Computed values

Formula & Symmetry & Method & Result \\
\hline
La5In4Sn & P4/mmm & r2SCAN & ratio of absorption cross-section to particle volume for a small sphere suspended in water at wavelengths of 400 to 700 nm 18 μm²/μm³; ratio of absorption cross-section to particle volume for a small sphere suspended in water at wavelengths of 700 to 1350 nm 4.5 μm²/μm³ \\
cubic Ru$_{4}$ScY & F-43m & r²SCAN with spin–orbit coupling & m$_{orb}$(Sc) for M ∥ a -0.002 Bohr magnetons; m$_{orb}$(Ru) for M ∥ a 0.019 Bohr magnetons \\